When LaInSe2 (space group P21) is calculated with r2SCAN meta-GGA, the lowest zone-centre optic mode frequency (negative when imaginary) is 19.76 1/cm.